YAu$_{2}$ (#139)
functional: r²SCAN
shear modulus G: 39 GPa
Young's modulus: 105 GPa

Li$_{5}$B$_{4}$ (#164)
functional: r²SCAN
shear modulus G: 27 GPa
Young's modulus: 63 GPa

Gd$_{2}$O$_{3}$ (#206)
functional: r²SCAN
shear modulus G: 59 GPa
Young's modulus: 155 GPa
experiment: shear modulus 55 GPa (cubic, 293 K), Young's modulus 124 GPa (cubic)

Na2ZnPbSn4 (Cc)
functional: r²SCAN
shear modulus G: 19 GPa
Young's modulus: 48 GPa